Computed values

According to PBE, Al substituting for Si (site 2 of 2) in HfZrSi2O8 in I-4m2 (1 in 6) (remark: doubtful: the moment doesn't fit the electron count, so bands are partly filled on this k-mesh) has a net spin magnetisation per cell of 0.753 Bohr magnetons and a maximum site-projected spin moment of 0.075 Bohr magnetons.
According to PBEsol, a (001) film of Si (about 10 Å thick, with Pb for the outermost Si) has an electron work function of 3.74 eV.